HSE run on In3Ga2AlAs6 in Pmm2, neutral Al_Ga, 24-atom supercell, referenced to the pure elements (remark: doubtful: it includes the strain energy of another functional's geometry) finished: E_f = -0.36 eV
vdW-DF run on BaPt4Al6 in P-6m2, neutral Al_i, 33-atom supercell, referenced to the pure elements (remark: doubtful: it includes the strain energy of another functional's geometry) finished: E_f = 3.49 eV
BEEF-vdW run on PbB2ZrO6 in R-3, neutral B_i, 30-atom supercell, referenced to the pure elements (remark: doubtful: it includes the strain energy of another functional's geometry) finished: E_f = 4.12 eV
r²SCAN run on Fe3ZnC in Pm-3m, neutral Zn vacancy, 35-atom cell, from the pure elements finished: E_f = 1.83 eV
vdW-DF2 run on V2CGe in R3m, neutral v_V (site 1 of 2), 28-atom supercell, referenced to the pure elements (remark: doubtful: it includes the strain energy of another functional's geometry) finished: E_f = 1.40 eV
r²SCAN run on Zr3Ta4C7 in P1, neutral C_i, 42-atom supercell, referenced to the pure elements finished: E_f = 4.17 eV
MS0 run on YRu6P4 in P-6m2, neutral V_P (9-fold site), 33-atom supercell, referenced to the pure elements (remark: doubtful: it includes the strain energy of another functional's geometry) finished: E_f = 5.48 eV
vdW-DF3-opt2 run on Ba5Pd2Bi in Fmmm, neutral Pd interstitial, 32-atom cell, from the pure elements (remark: doubtful: it includes the strain energy of another functional's geometry) finished: E_f = -0.04 eV
TM run on Hf2Ru6C in Fm-3m, neutral V_Ru, 36-atom supercell, referenced to the pure elements (remark: doubtful: it includes the strain energy of another functional's geometry) finished: E_f = 2.46 eV
r²SCAN run on Y8CoIn3 in P63mc, neutral Y vacancy (site 2 of 4), 24-atom cell, from the pure elements finished: E_f = 2.29 eV
PET-OMAD-S (machine-learned potential) run on Sc2Pd2Ga in Immm, neutral Ga_Pd, 30-atom supercell, referenced to the pure elements finished: E_f = 0.74 eV
HSE run on InGaAlP3 in Pm, neutral In_Al (site 2 of 2), 24-atom supercell, referenced to the pure elements (remark: doubtful: it includes the strain energy of another functional's geometry) finished: E_f = 0.84 eV
r²SCAN run on BaRhBiO6 in P312, neutral V_O, 27-atom supercell, referenced to the pure elements finished: E_f = 1.44 eV
r2SCAN+D3(BJ)-ATM run on CaSc2Zr3N6 in P-1, neutral V_Zr (site 1 of 2), 36-atom supercell, referenced to the pure elements (remark: doubtful: it includes the strain energy of another functional's geometry) finished: E_f = 5.82 eV
MS-B86bl run on Cs2PtCl4 in P4/mmm, neutral Cs vacancy, 28-atom cell, from the pure elements (remark: doubtful: it includes the strain energy of another functional's geometry) finished: E_f = 4.10 eV
PET-OMat-S (machine-learned potential) run on Y3Pt2Zn9 in C2/m, neutral V_Y (next to 2 Pt and 14 Zn), 28-atom supercell, referenced to the pure elements finished: E_f = 2.99 eV